Simulation summary

Crystal & Space group & Case & Method & Remark & Specific surface energy [J/m²] & experiment \\
\hline
CaO$_{6}$SrTaY & #2 & (001) face, same facet, different termination & r2SCAN meta-GGA & - & 1.2 & - \\
SSe$_{2}$ & #5 & (201) face & r²SCAN+rVV10 & - & 0.2 & - \\
Hf$_{2}$KN$_{3}$ & #139 & (213) face & DFT (PBEsol) & - & 1.6 & - \\
AlCo$_{4}$Fe$_{2}$Pt$_{9}$ & #123 & (001) face & r2SCAN meta-GGA & - & 2.0 & - \\
BeTe$_{4}$Zn$_{3}$ & #156 & (11$\bar{2}$0) face & r²SCAN+rVV10 & - & 0.4 & - \\
B$_{2}$Co$_{5}$Si & #140 & (310) face & r2SCAN meta-GGA & - & 2.6 & - \\
Co$_{2}$GaGeSb & #156 & (0001) face, nonmagnetic calculation & r2SCAN meta-GGA & - & 0.3 & - \\
K12Zn5GeS12 & P1 & (001) surface & r2SCAN meta-GGA & - & 0.2 & - \\
Al$_{6}$CsKMg$_{8}$N$_{16}$Si$_{2}$Sr$_{2}$ & #10 & (20$\bar{1}$) face & r2SCAN meta-GGA & - & 1.3 & - \\
MgInSnAs3 & Imm2 & (015) surface & r²SCAN+rVV10 & - & 0.8 & - \\
Ti2BN & P-3m1 & (10-13) surface & r2SCAN meta-GGA & - & 1.9 & - \\
F$_{2}$K$_{2}$O$_{11}$Sr$_{3}$Ti$_{4}$ & #139 & (001) face & r²SCAN+rVV10 & - & 0.3 & - \\
alpha-ferric oxide & #167 & (01$\bar{1}$2) face & r²SCAN+U & - & 1.3 & Fe2O3 (R-3c): mean surface energy 1.357 J/m² \\
Si$_{2}$ThY & #51 & (100) face & r2SCAN meta-GGA & - & 1.1 & - \\
OsPt$_{7}$Ru$_{8}$Sc$_{15}$V & #8 & (010) face & r2SCAN meta-GGA & - & 1.9 & - \\
MgZn2-type Au$_{2}$K & - & (10$\bar{1}$2) face & r2SCAN meta-GGA & - & 0.4 & - \\
Ca$_{6}$MgO$_{7}$ & #148 & (3$\bar{2}$$\bar{1}$2) face & r2SCAN meta-GGA & - & 0.8 & - \\
Si$_{7}$V$_{4}$Zn & #15 & (22$\bar{1}$) face & r2SCAN meta-GGA & - & 2.0 & - \\
Ru$_{2}$Sb$_{2}$Sr & #139 & (001) face, same facet, different termination & r2SCAN meta-GGA & - & 0.7 & - \\
Ge$_{2}$O$_{6}$Ti & #58 & (010) face & r2SCAN meta-GGA & - & 1.1 & - \\
Os$_{8}$Sn$_{3}$Ti$_{5}$ & #221 & (100) face & r²SCAN+rVV10 & - & 3.1 & - \\
cubic antiperovskite AlLa$_{3}$N & - & (100) face & r2SCAN meta-GGA & - & 0.9 & - \\
AsB$_{5}$P$_{4}$ & #82 & (431) face & r²SCAN+rVV10 & may be polar & 2.4 & - \\
GaHf$_{4}$InN$_{2}$ & #59 & (010) face & r2SCAN meta-GGA & - & 2.0 & - \\